{"formula": "MgZnSe2 (magnesium zinc selenide)", "sg": "R-3m, rhombohedral", "xc": "LDA", "remark": "doubtful: the gap is so narrow that the bands may be inverted", "hole mass (harmonic mean over directions) [m_e]": 0.520}
{"formula": "ScSbS2", "sg": "P1, triclinic", "xc": "LDA", "hole mass (harmonic mean over directions) [m_e]": 0.369}
{"formula": "Cd3Hg2Se3Te2", "sg": "Cm, monoclinic", "xc": "HISS", "hole mass (harmonic mean over directions) [m_e]": 0.196}
{"formula": "CuCd2AlS4 (copper cadmium aluminum sulfide)", "sg": "I-4, tetragonal", "xc": "r²SCAN+D4", "hole mass (harmonic mean over directions) [m_e]": 0.627}
{"formula": "CsRbK2Cd4As4", "sg": "C2/m, monoclinic", "xc": "HSE12", "hole mass (harmonic mean over directions) [m_e]": 0.107}
{"formula": "Na3Hg2In3Te8 (sodium mercury indium telluride)", "sg": "P-4, tetragonal", "xc": "AM05", "hole mass (harmonic mean over directions) [m_e]": 0.312}
{"formula": "CaPbSeO6", "sg": "P312, trigonal", "xc": "LDA", "hole mass (harmonic mean over directions) [m_e]": 4.078, "shear modulus (Hill average) [GPa]": 51.99, "Young's modulus (Hill average) [GPa]": 134.3, "elastic constant C11 [GPa]": 236.8, "elastic constant C12 [GPa]": 119.8}
{"formula": "Rb4TeHI", "sg": "I4mm, tetragonal", "xc": "PBEsol+D3(BJ)", "hole mass (harmonic mean over directions) [m_e]": 1.060}
{"formula": "K2PbSnAs2 (potassium lead tin arsenide)", "sg": "P3m1, trigonal", "xc": "LDA", "hole mass (harmonic mean over directions) [m_e]": 0.289, "shear modulus (Hill average) [GPa]": 18.34, "Young's modulus (Hill average) [GPa]": 45.58, "elastic constant C11 [GPa]": 60.71, "elastic constant C12 [GPa]": 19.03}
{"formula": "In2P2S2TeSe5", "sg": "P1, triclinic", "xc": "r2SCAN", "hole mass (harmonic mean over directions) [m_e]": 0.752, "highest zone-centre vibration of the computed cell [cm⁻¹]": 529.6, "energy of mixing from InPSSe3 and InPSTe3 in the P1 structure [meV/atom]": 5.728}
{"formula": "Zr2N2O", "sg": "I4/mmm, tetragonal", "xc": "LDA", "remark": "doubtful", "hole mass (harmonic mean over directions) [m_e]": 0.739}
{"formula": "Cd2ICl3", "sg": "Cm, monoclinic", "xc": "r²SCAN+rVV10", "hole mass (harmonic mean over directions) [m_e]": 0.700}
{"formula": "MgWO4", "sg": "P21/c", "xc": "r²SCAN+rVV10", "remark": "doubtful", "hole mass (harmonic mean over directions) [m_e]": 3.486}
{"formula": "CuAl2AsSe2", "sg": "I-4m2, tetragonal", "xc": "TASK", "hole mass (harmonic mean over directions) [m_e]": 0.643}
{"formula": "Be4Zn4S5Se3", "sg": "P3m1", "xc": "LDA", "hole mass (harmonic mean over directions) [m_e]": 0.414}
{"formula": "BaSr3Sn4O12 (barium strontium tin oxide)", "sg": "P4/mmm, tetragonal", "xc": "MVS", "hole mass (harmonic mean over directions) [m_e]": 1.220}
{"formula": "lutetium oxysulfide (Lu2O2S)", "sg": "P63/mmc, hexagonal", "xc": "r2SCAN", "hole mass (harmonic mean over directions) [m_e]": 1.110}
{"formula": "Ag3Cl2At", "sg": "Imm2, orthorhombic", "xc": "LDA (VWN)", "remark": "doubtful", "hole mass (harmonic mean over directions) [m_e]": 0.450}
{"formula": "Cd2Zn6S5Se3", "sg": "P3m1, trigonal", "xc": "AM05", "hole mass (harmonic mean over directions) [m_e]": 0.395}
{"formula": "Cs4Sr4AsPBi2", "sg": "I4mm, tetragonal", "xc": "vdW-DF3-opt1", "hole mass (harmonic mean over directions) [m_e]": 0.767, "energy of mixing from Cs2Sr2AsBi and Cs2Sr2PBi in the P4mm structure [meV/atom]": -0.091}
{"formula": "Mg3Zn3HfO8 (magnesium zinc hafnium oxide)", "sg": "C2/m, monoclinic", "xc": "PBEsol", "remark": "doubtful", "hole mass (harmonic mean over directions) [m_e]": 0.840}
{"formula": "SrPbTeO6", "sg": "P312, trigonal", "xc": "mBJ", "remark": "doubtful", "hole mass (harmonic mean over directions) [m_e]": 7.112}
{"formula": "AgMgInS3", "sg": "Cm", "xc": "optB88-vdW+U", "remark": "doubtful", "hole mass (harmonic mean over directions) [m_e]": 1.124}
{"formula": "Mg2NaInSe4", "sg": "Cm", "xc": "PBEsol", "remark": "doubtful", "hole mass (harmonic mean over directions) [m_e]": 1.125}
{"formula": "CsSnP (cesium tin phosphide)", "sg": "R3m, rhombohedral", "xc": "HLE17", "hole mass (harmonic mean over directions) [m_e]": 0.606}
{"formula": "SrYAgSe3 (strontium yttrium silver selenide)", "sg": "Cmcm, orthorhombic", "xc": "PBEsol", "hole mass (harmonic mean over directions) [m_e]": 0.361, "shear modulus (Hill average) [GPa]": 16.49, "Young's modulus (Hill average) [GPa]": 44.61, "Poisson's ratio (Hill average)": 0.352, "longitudinal speed of sound in a polycrystal [km/s]": 3.518}
{"formula": "RaAuTeF", "sg": "P4/nmm, tetragonal", "xc": "LDA", "remark": "doubtful: the gap is so narrow that the bands may be inverted", "hole mass (harmonic mean over directions) [m_e]": 0.264}
{"formula": "CuSiBiS", "sg": "R3m, rhombohedral", "xc": "TASK", "hole mass (harmonic mean over directions) [m_e]": 0.217}
{"formula": "Ba3Sc4O9 (barium scandium oxide)", "sg": "R-3, rhombohedral", "xc": "PBEsol", "hole mass (harmonic mean over directions) [m_e]": 1.212}
{"formula": "TlLiCa3O4 (thallium lithium calcium oxide)", "sg": "Cm, monoclinic", "xc": "LDA", "hole mass (harmonic mean over directions) [m_e]": 1.618}
{"formula": "Sr2Sn4TeS5", "sg": "C2", "xc": "AM05", "remark": "doubtful", "hole mass (harmonic mean over directions) [m_e]": 0.159}
{"formula": "Rb2I2BrCl3", "sg": "R3m, rhombohedral", "xc": "SG4", "hole mass (harmonic mean over directions) [m_e]": 1.367, "shear modulus (Hill average) [GPa]": 3.47, "Young's modulus (Hill average) [GPa]": 9.13, "highest zone-centre vibration of the computed cell [cm⁻¹]": 262.8, "energy of mixing from RbIBr2 and RbICl2 in the R-3m structure [meV/atom]": 2.404, "Poisson's ratio (Hill average)": 0.315}